formula & symmetry & system & method & remark & result \\
\hline
Mg7Sn & I4/mmm & (100) surface, 8.9 Å film & optB88-vdW & doubtful: it includes the strain energy of another functional's geometry & surface energy 0.79 J/m2 \\
ClFHNa$_3$ & C2/m & - & r2SCAN & - & mean electron mass 0.51 m_e \\
LiMg2InSe4 & Ama2 & - & r2SCAN & - & volume 26.2 Å³/atom \\
GaSb & - & Ni substitutional on Ga, sublattice concentration 1/16 & r2SCAN & - & lattice constant a 6.106 Å; mean distance from the doped site to its 4 nearest neighbours 2.497 Å; change in volume per atom -1.234 % \\
S$_3$Se$_3$Sn$_4$Te$_2$ & Pm & neutral antisite Sn on the Te sublattice (site 2 of 2), supercell of 24 atoms & r2SCAN & - & density of states within about 0.4 eV of the Fermi level 0.221 states/eV per atom \\
SrRhAuGa2 & P4/nmm & neutral Ga-on-Sr antisite, 30-atom cell & r2SCAN & - & mean outward shift of the defect site's first shell of neighbours -0.009 Å; largest shift of a host atom 0.178 Å \\
Al$_4$Pt$_2$RhRu & P4mm & - & mBEEF & doubtful: it includes the strain energy of another functional's geometry & energy of formation -1.14 eV/atom \\
BCdLiO$_3$(001) slab & P$\bar{1}$ & film 11.0 angstroms in thickness & rVV10 & - & computed smallest direct gap 2.912 eV \\
C$_7$Ge$_3$HfSi$_3$ & Cm & - & r2SCAN & - & computed band gap 1.82 eV \\
monoclinic InO$_4$V & C2/m & Ge substitutional on vanadium (site 1 of 2), sublattice concentration 1/4 & PBEsol & - & net spin moment of the cell 1 μB; largest spin moment on one atom 0.302 μB \\
Ta3Ni4 & I4/mmm & (100) surface, 4.7 Å film & MACE-MPA-0 (machine-learned potential) & - & surface energy 2.55 J/m2 \\
CdCu$_2$SnTe$_4$ & I$\bar{4}$2m & Pt substitutional on Cd, sublattice concentration 1/4 & r²SCAN+SOC & doubtful: it includes the strain energy of another functional's geometry & substitution energy 1.26 eV \\
Se$_4$TaZr & P$\bar{3}$m1 & Bi substitutional on Se (next to 3 Ta), sublattice concentration 1/16 & rVV10 & - & density of states within about 0.4 eV of the Fermi level 0.404 states/eV per atom \\
C$_5$Ta$_2$WZr$_2$ & C2/m & Si substitutional on C (next to 3 Ta and 3 Zr), sublattice concentration 1/15 & r2SCAN & - & lattice constant a 5.609 Å; lattice constant b 3.238 Å; lattice constant c 13.33 Å; mean distance from the doped site to its 6 nearest neighbours 2.478 Å; change in volume per atom 3.303 % \\
In$_2$NTi$_2$ & R$\bar{3}$m & neutral antisite In on the Ti sublattice, supercell of 35 atoms & LDA & - & density of states within about 0.4 eV of the Fermi level 0.471 states/eV per atom \\
CoMo$_6$Ti & C2/m & neutral Mo vacancy defect (next to 2 Co, 10 Mo and 2 Ti), 24-atom host supercell, chemical potentials taken from the elemental phases & r2SCAN & - & defect formation energy 2.98 eV \\
Mg$_6$O$_8$Zr & Fm$\bar{3}$m & S substitutional on O (5-fold site), sublattice concentration 1/32 & r2SCAN & - & substitution energy 3.77 eV \\
AgSr$_4$(010) slab & Fdd2 & film 11.3 angstroms in thickness & r2SCAN & - & surface energy 0.48 J/m2 \\
AsMnO$_8$Y$_2$(100) slab & I$\bar{4}$m2 & film 7.1 angstroms in thickness & optPBE-vdW & - & largest spin moment on one atom 1.551 μB \\
Sc$_4$Zr$_5$(110) slab & I4/mmm & film 20.2 angstroms in thickness & HISS & - & work function 2.88 eV \\
KBrF4 & I4/mcm & Cs substituting for K, 1 in 4 & r2SCAN & - & substitution energy 0.16 eV \\
Ti4IrRh & P4/mmm & (110) surface, 8.6 Å film & PET-OMat-S (machine-learned potential) & - & surface energy 1.89 J/m2 \\
BaGaZn$_3$ & I4mm & - & r2SCAN & - & computed band gap 0.00 eV \\
FeRhS4 & P21/c & - & v2-sregTM & - & computed band gap 0.00 eV \\